Computed values

Compound  Theory  Remark  Jump rate per path parallel to the step at its foot, 25 °C [s⁻¹]  Jump rate per path parallel to the step at its foot, 100 °C [s⁻¹]  Jump rate per path parallel to the step at its foot, 250 °C [s⁻¹]  Jump rate per path parallel to the step at its foot, 400 °C [s⁻¹]
single adatom of Pd at a step of type A (square microfacet) on Ru(0001)  transition-state theory on r2SCAN+rVV10 with PBEsol's prefactor  this method missed its lab check on barriers; the slab's magnetism may be an artefact  1100  91000  1.4e+07  2.4e+08